LAK on r²SCAN geometries gives a Zn atom (bonded to 4 O; 3.44 Å from the defect) at interstitial H (charge -1; as a hydroxyl; nearest metals In at 2.4 Å, Zn at 2.5 Å, Zn at 2.5 Å, In at 2.6 Å and Zn at 3.4 Å) in amorphous In-Zn oxide (In:Zn = 1:2) (remark: such values missed their lab check; a learned potential made the glass; it may ionize in a larger cell; metals trap two of the electrons, and in HSE06 such forms are almost never as stable as charge +1) a ⁶⁷Zn quadrupolar coupling constant C_Q of 14.3 MHz.